Calculated properties

Task: estimate the SOGGA result for Cr3As [Pm-3n, #223].
Answer: formation energy -0.2 eV per atom

Q: What does LAK give for LiNaTa2S6 [Amm2, #38] (remark: doubtful: it includes the strain energy of another functional's geometry)?
A: The formation energy is -1.2 eV per atom.

Task: estimate the r2SCAN+D3(BJ) result for La2In2O4I3Br [I4mm, #107].
Answer: formation energy -2.2 eV per atom

Q: What does DFT (r2SCAN) give for Sc2Hf2Pd9Pt3 [Cm, #8]?
A: The formation energy is -1.0 eV per atom.

Q: What does hybrid DFT (HSE06) give for MgHg2S3 [Cc, #9]?
A: The formation energy is -0.7 eV per atom.

Task: estimate the DFT (r2SCAN) result for CsKMnCl4Br2 [I-4m2, #119].
Answer: formation energy -1.6 eV per atom

Task: estimate the DFT-LDA result for RuNi2Pt2Pd [P4/mmm] (remark: doubtful: it includes the strain energy of another functional's geometry).
Answer: formation energy 0.0 eV per atom

Q: What does vdW-DF2 give for Ga4BP4Sb [R3m, #160] (remark: doubtful: it includes the strain energy of another functional's geometry)?
A: The formation energy is 0.0 eV per atom.

Task: estimate the PET-MAD-S 1.6 (machine-learned potential) result for PbSnGePAs [P1, #1].
Answer: formation energy 0.0 eV per atom

Q: What does DFT (r2SCAN) give for SnMnS3 [P2_1/m, #11] (remark: doubtful: it includes the strain energy of another functional's geometry)?
A: The formation energy is -0.5 eV per atom.

Task: estimate the hybrid DFT (HSE06) result for AgCuSn [I4/mmm, #139] (remark: doubtful: it includes the strain energy of another functional's geometry).
Answer: formation energy 0.0 eV per atom

Q: What does PET-OMat-S (machine-learned potential) give for chalcopyrite silver aluminum sulfide?
A: The formation energy is -0.8 eV per atom.

Q: What does PBEsol+D3(BJ) give for AgSn [Pm-3m] (remark: doubtful: it includes the strain energy of another functional's geometry)?
A: The formation energy is 0.1 eV per atom.

Q: What does PET-OMAD-S (machine-learned potential) give for Y4SnTe4 [C2/m, #12]?
A: The formation energy is -1.3 eV per atom.

Q: What does PET-OMAD-S (machine-learned potential) give for Ta6PdSn [P3, #143]?
A: The formation energy is -0.1 eV per atom.

Task: estimate the r2SCAN+D3(BJ) result for NbMo2S3Te2Se [Cm].
Answer: formation energy -0.8 eV per atom